compound, method, result
Cu overlayer formed on Rh(100) at T = 280 K and F = 0.001 ML s⁻¹, VASP (PBE), terrace diffusion barrier 0.561 eV; activation energy for step descent 0.402 eV; log₁₀ of the island number density in cm⁻² 12.72; uncovered seed fraction at 1 ML 7.89 %; fraction of atoms exchanged into the seed layer 0.0 %
Rh deposited on Rh(100) at 530 K at a rate of 0.02 ML/s, VASP (PBE), terrace diffusion barrier 0.800 eV; activation energy for step descent 1.03 eV; log₁₀ of the island number density in cm⁻² 12.27; uncovered seed fraction at 1 ML 31.0 %; fraction of atoms exchanged into the seed layer 0.0 %
"Au on Pd(100) at −2% strain, at 330 K and 0.3 ML/s", GGA-PBE, terrace diffusion barrier 0.553 eV; activation energy for step descent 0.483 eV
Pd deposited on Pd(100) at 385 K at a rate of 0.5 ML/s, VASP (PBE), terrace diffusion barrier 0.737 eV; activation energy for step descent 0.901 eV; log₁₀ of the island number density in cm⁻² 13.05; uncovered seed fraction at 1 ML 29.5 %; fraction of atoms exchanged into the seed layer 0.0 %
Ag(100) homoepitaxy under +2% strain at 285 K and a deposition rate of 0.1 ML/s, VASP (PBE), terrace diffusion barrier 0.470 eV; activation energy for step descent 0.600 eV; log₁₀ of the island number density in cm⁻² 12.37; uncovered seed fraction at 1 ML 30.4 %; fraction of atoms exchanged into the seed layer 0.0 %
Pd overlayer formed on Rh(100) at T = 418 K and F = 0.02 ML s⁻¹, GGA-PBE, terrace diffusion barrier 0.725 eV
Al(100) homoepitaxy under −2% strain at 320 K and a deposition rate of 2 ML/s, VASP (PBE), terrace diffusion barrier 0.418 eV; activation energy for step descent 0.279 eV; log₁₀ of the island number density in cm⁻² 12.60; uncovered seed fraction at 1 ML 2.81 %; fraction of atoms exchanged into the seed layer 0.0 %
"Cu on Cu(100), at 380 K and 1.5 ML/s", VASP (PBE), terrace diffusion barrier 0.547 eV; log₁₀ of the island number density in cm⁻² 12.71; uncovered seed fraction at 1 ML 27.8 %; fraction of atoms exchanged into the seed layer 0.0 %
"Ag on Pd(100) at +2% strain, at 300 K and 1 ML/s", VASP (PBE), terrace diffusion barrier 0.507 eV; activation energy for step descent 0.491 eV; log₁₀ of the island number density in cm⁻² 12.96; uncovered seed fraction at 1 ML 17.6 %; fraction of atoms exchanged into the seed layer 0.0 %